Calculated properties

Boltzmann equation in r2SCAN+rVV10, with P's mass set to 74.9 gives SrThAsP (R3m) (temperature: 300, grain: 50, mass of: P, mass: 74.9) a mean lattice thermal conductivity in grains of 50 nm at 300 K by the Boltzmann equation in r2SCAN, with one element's mass changed of 4.49 W/(m K).